Calculated properties

r²SCAN ΔSCF on r²SCAN+rVV10 geometries predicts that an N atom (bonded to 3 Si, and to Hf of the surface) of intact adsorbed trisilylamine on clean (-111)-oriented monoclinic HfO2 surface (adsorbed at an areal density of 0.76/nm²) (remark: its lab check passed, but had no case like this; at best metastable, as a reacted form is lower) has a core-level N 1s binding energy (from the vacuum level of the adsorbate-free surface, calibrated to one measured line) of 403.23 eV. HSE06 ΔSCF on r²SCAN+rVV10 geometries gives a surface N atom (bonded to 2 H and Al, and to Si of the adsorbate; donating an H bond to N; 0.2 Å above the adsorbate-free surface's top heavy atom; one of 2 alike) beside intact adsorbed SiH2Cl2 on (NH2 + H)/AlN(10-10) (one Al-NH2 bond per top Al, one N-H bond per top N) (adsorbed at an areal density of 1.08/nm²) (remark: its lab check passed, but had no case like this; partly dissociated, with a bond stretched by over 18%) a core-level N 1s binding energy (from the vacuum level of the adsorbate-free surface, calibrated to one measured line) of 403.04 eV and a core-level N 1s binding-energy shift (relative to the substrate's own line) of 2.10 eV.